With GFN1-xTB (tight binding), we obtain for Ga4AsP2Bi (P-42m) a B0 of 54 GPa.